Simulation summary

r²SCAN+rVV10 with HSE06 band edges run on monolayer GaS on Sc(0001) (remark: the sheet didn't stay whole; this method failed a lab check: a barrier's change between two contacts, against spectra) finished: Schottky barrier height for electrons = 1.464 eV, Schottky barrier height for holes = 1.81 eV
r²SCAN+rVV10 with HSE06 band edges run on TiAl(110) on hexagonal ZnS(101̄0) [4H polytype] (remark: this method failed a lab check: a barrier's change between two metals on one substrate) finished: Schottky barrier height for electrons = 1.25 eV, Schottky barrier height for holes = 2.19 eV